Formula & Space group & Method & Remark & Result \\
\hline
Ti2Ir3In intermetallic & P4/mmm & r2SCAN meta-GGA & - & states at the Fermi level per eV per atom of its element (Ti 3d) 0.88; states at the Fermi level per eV per atom of its element (Ir 5d) 0.29; states at the Fermi level per eV per atom of its element (In 5s) 0.042; states at the Fermi level per eV per atom of its element (In 5p) 0.086 \\
Mn2NbGa & Fm-3m & r2SCAN meta-GGA & - & electrons per atom (filled shells, Mn 3d) 5.6; band centre from the Fermi level (filled shells, Mn 3d) -2.70 eV; electrons per atom (filled shells, Nb 4d) 4.5; band centre from the Fermi level (filled shells, Nb 4d) -2.34 eV; electrons per atom (filled shells, Ga 4s) 1.2; band centre from the Fermi level (filled shells, Ga 4s) -7.49 eV \\
SrTiPt2Zn & I-4m2 & r2SCAN meta-GGA & - & field gradient Vzz (Sr) 5.15 ×10²¹ V/m²; field gradient's asymmetry (Sr) 0.00; quadrupole coupling size (Sr) 38.0 MHz; highest NQR line (Sr) 6.33 MHz; field gradient Vzz (Ti) 0.70 ×10²¹ V/m²; field gradient's asymmetry (Ti) 0.00 \\
IrOF2 & Pca2_1 & r2SCAN+rVV10 & - & plasma frequency 0.97 eV; rms Fermi velocity 0.97 ×10⁵ m/s; resistivity times mean free path 65.4 ×10⁻¹⁶ Ω m²; lowest plasma frequency 0.19 eV; highest plasma frequency 1.24 eV; resistivity times mean free path along best axis 42.0 ×10⁻¹⁶ Ω m² \\
Bi24O33(AsO4)2 & P222 & HSE06 hybrid DFT & - & calculated band gap 2.8 eV \\
palladium vanadium sulfide Pd3V2S8 & Pbam & r2SCAN meta-GGA & - & electron mass (along c) 0.42 m_e; electron mass (along a) 9.6 m_e; electron mass (along b) 15 m_e \\
mercury phosphide HgP15 & P-1 & r2SCAN+rVV10 & - & mean Bader charge (Hg) 0.17 e; mean Bader charge (P) -0.01 e \\
calcium gallium arsenide Ca5Ga2As6 & Pbam & r2SCAN meta-GGA & - & bulk modulus 54 GPa \\
Ca3ZnGa intermetallic & Cmcm & r2SCAN meta-GGA & - & resistivity times mean free path along worst axis 20.2 ×10⁻¹⁶ Ω m² \\
scandium nickel palladium carbide Sc2NiPdC & P4/mmm & r2SCAN meta-GGA & - & states at the Fermi level 0.43 per eV per atom \\
YNbO2(SeO3)2 & Cmce & r2SCAN + spin-orbit coupling & - & valence spin splitting 0.00 meV; valence spin splitting coefficient α 0.00 eV Å; conduction spin splitting 0.00 meV; conduction spin splitting coefficient α 0.00 eV Å \\
rubidium mercury palladium bromide Rb2HgPdBr6 & I4/mmm & r2SCAN+rVV10 & - & hole mass (in the ab plane) 1.8 m_e; hole mass (along c) 0.20 m_e \\
Ba4AsPCl2 & P2/m & r2SCAN+rVV10 & - & mean electron mass 0.47 m_e \\
Fe(SO4)2 & C2/m & r2SCAN+U+rVV10 & - & electrons per atom (filled shells, Fe 3d) 5.6; band centre from the valence band top (filled shells, Fe 3d) -5.92 eV; electrons per atom (filled shells, S 3p) 1.2; band centre from the valence band top (filled shells, S 3p) -6.01 eV; electrons per atom (filled shells, O 2p) 4.8; band centre from the valence band top (filled shells, O 2p) -2.98 eV \\
lithium technetium hydride Li3TcH7 & P1 & HSE06 hybrid DFT & - & calculated least direct gap 2.11 eV \\
MgSi(BO3)2 & R-3 & r2SCAN meta-GGA & - & mean Bader charge (Mg) 1.78 e; mean Bader charge (Si) 3.35 e; mean Bader charge (B) 2.43 e; mean Bader charge (O) -1.67 e \\
barium aluminum tantalum oxide Ba2AlTaO6 & R-3m & r2SCAN meta-GGA & - & mean Bader basin volume (Ba) 21.7 Å³; mean Bader basin volume (Al) 3.3 Å³; mean Bader basin volume (Ta) 8.9 Å³; mean Bader basin volume (O) 13.2 Å³ \\
YNi4In8 intermetallic & I4/mmm & r2SCAN meta-GGA & - & absorption of a small sphere in water (400 to 700 nm) 13 μm²/μm³; absorption of a small sphere in water (700 to 1350 nm) 5.6 μm²/μm³ \\
Cs3Tb3PuS8 & R-3m & r2SCAN+rVV10 shifted to the HSE06 gap & 4f levels left out & calculated onset above band gap 0.20 eV; onset of direct absorption at 10 per μm 3.98 eV; direct absorption at 589 nm 0.15 per μm; efficiency of an ideal solar cell 0.5 μm thick by direct absorption 17.1 % \\
LaCoGa3 intermetallic & I4mm & r2SCAN meta-GGA & - & plasma frequency 2.92 eV; rms Fermi velocity 4.46 ×10⁵ m/s; resistivity times mean free path 27.5 ×10⁻¹⁶ Ω m²; lowest plasma frequency 2.55 eV; highest plasma frequency 3.08 eV; resistivity times mean free path along best axis 25.1 ×10⁻¹⁶ Ω m² \\
Li5NIBr & Imm2 & r2SCAN meta-GGA & - & energy above hull 8 meV/atom; cohesive energy 2.93 eV/atom; density 2.82 g/cm³; formation energy with spin-orbit coupling -1.017 eV/atom \\
CsNa2BiBr6 & R3 & r2SCAN+rVV10 & - & nearest neighbours (Bi–Br) 2.84 Å; nearest neighbours (Na–Br) 2.89 Å; nearest neighbours (Cs–Br) 3.49 Å \\
Pd2Au4Bi3 intermetallic & C2/m & r2SCAN meta-GGA & - & plasma frequency 5.38 eV; rms Fermi velocity 8.01 ×10⁵ m/s; resistivity times mean free path 14.5 ×10⁻¹⁶ Ω m²; lowest plasma frequency 5.14 eV; highest plasma frequency 5.68 eV; resistivity times mean free path along best axis 13.2 ×10⁻¹⁶ Ω m² \\
Sr2Ge2S5 & P2_1/c & r2SCAN meta-GGA & - & bulk modulus 37 GPa \\